First-principles data

Lu2CTe in P63/mmc was studied in DFT-r2SCAN, where its nearest neighbours (Lu–C) equals 2.50 Å and its nearest neighbours (Lu–Te) equals 3.04 Å.

Within DFT-r2SCAN, hexagonal AuPdO$_2$ in P6$_3$/mmc, hexagonal is found to have a nearest neighbours (Au–O) of 2.02 Å and a nearest neighbours (Pd–O) of 2.11 Å.

trigonal La$_3$As$_2$Te in P-3m1, trigonal was studied in r²SCAN+rVV10, where its nearest neighbours (La–As) equals 3.02 Å and its nearest neighbours (La–Te) equals 3.29 Å.

Na2NbPN4 in I-4 was studied in DFT-r2SCAN, where its nearest neighbours (P–N) equals 1.64 Å, its nearest neighbours (Nb–N) equals 1.93 Å and its nearest neighbours (Na–N) equals 2.47 Å.

orthorhombic Gd$_2$CN$_3$Cl in Cmmm, orthorhombic was studied in DFT-r2SCAN, where its nearest neighbours (C–N) equals 1.22 Å, its nearest neighbours (Gd–N) equals 2.23 Å and its nearest neighbours (Gd–Cl) equals 3.16 Å.

LaBi4Fe5O15 in P1 was studied in r²SCAN+U, where its nearest neighbours (Fe–O) equals 1.94 Å, its nearest neighbours (Bi–O) equals 2.26 Å and its nearest neighbours (La–O) equals 2.41 Å.

Within DFT-r2SCAN, monoclinic In$_3$ZrSc in P2$_1$/c, monoclinic is found to have a nearest neighbours (Zr–In) of 2.94 Å, a nearest neighbours (Sc–In) of 3.03 Å and a nearest neighbours (In–In) of 3.07 Å.

Within DFT-r2SCAN, orthorhombic PtTmGe in Pnma, orthorhombic is found to have a nearest neighbours (Pt–Ge) of 2.52 Å and a nearest neighbours (Tm–Pt) of 2.96 Å.

orthorhombic ZnLaKS$_3$ in Pnma, orthorhombic was studied in DFT-r2SCAN, where its nearest neighbours (Zn–S) equals 2.30 Å, its nearest neighbours (La–S) equals 2.89 Å and its nearest neighbours (K–S) equals 3.19 Å.

Within r²SCAN+rVV10, Ba4PdSI2 in P2/m is found to have a nearest neighbours (Ba–Pd) of 3.11 Å, a nearest neighbours (Ba–S) of 3.15 Å and a nearest neighbours (Ba–I) of 3.62 Å.

Within DFT-r2SCAN, monoclinic SrEuO$_2$H$_2$I$_2$ in Cm, monoclinic is found to have a nearest neighbours (O–H) of 0.97 Å, a nearest neighbours (Eu–O) of 2.45 Å, a nearest neighbours (Sr–O) of 2.48 Å and a nearest neighbours (H–I) of 3.07 Å.

Within DFT-r2SCAN, Ni9GeAs2 in P4/mmm is found to have a nearest neighbours (Ni–As) of 2.50 Å, a nearest neighbours (Ni–Ge) of 2.50 Å and a nearest neighbours (Ni–Ni) of 2.50 Å.

monoclinic TaTi$_5$ in Cm, monoclinic was studied in DFT-r2SCAN, where its nearest neighbours (Ti–Ti) equals 2.70 Å and its nearest neighbours (Ti–Ta) equals 2.73 Å.

Within DFT-r2SCAN, cubic Ga$_{12}$AuLa$_4$ in Im-3m, cubic is found to have a nearest neighbours (Au–Ga) of 2.76 Å, a nearest neighbours (Ga–Ga) of 2.81 Å and a nearest neighbours (La–Ga) of 3.16 Å.

tetragonal Al$_7$Y$_{12}$P in I4/mcm, tetragonal was studied in DFT-r2SCAN, where its nearest neighbours (Al–Al) equals 2.75 Å, its nearest neighbours (Y–P) equals 2.97 Å and its nearest neighbours (Y–Al) equals 3.00 Å.

tetragonal InNb$_2$Ti$_3$ in P4/mmm, tetragonal was studied in DFT-r2SCAN, where its nearest neighbours (Ti–Nb) equals 2.80 Å and its nearest neighbours (Ti–In) equals 2.97 Å.